DFT results

compound	space group	theory	remark	result
SbBrO2F6	P2/c	r²SCAN+rVV10	-	electron effective mass in a direction tilted 8 degrees from the a axis 1.2 m_e; electron effective mass m_e* at 8° from the (001) normal 5.3 m_e
CrNiRh6 intermetallic	P4/mmm, No. 123	DFT-r2SCAN	metallic, and in good metals electrons carry most of the heat	Pugh ratio (K/G) 1.73; longitudinal wave speed c_L 6.14 km/s; sound velocity v_T (shear mode) 3.51 km/s; Debye sound velocity v_D 3.90 km/s; T_D 490 K; lower limit of lattice thermal conductivity 1.3 W m-1 K-1